formula  system  theory  remark  initial-state ΔBE(Ga 1s) vs. the Ga mean in the defect-free film [eV]  Ga 1s binding energy shift in the initial-state approximation, relative to the same atom without the defect [eV]
low-density a-InGaZnO4 (ρ = 4.75 g/cm³)  Ga atom (bonded to 4 O; 3.21 Å from the defect) at interstitial H (charge +1; as a hydroxyl; nearest metals In at 2.5 Å, In at 2.6 Å, In at 2.7 Å, Zn at 2.9 Å and Ga at 3.2 Å)  DFT-r2SCAN  not checked against measurements; a learned potential made the glass; without the cell's charged background, about 0.2 eV higher per unit of positive charge; with the core hole its sign may differ  0.15  0.15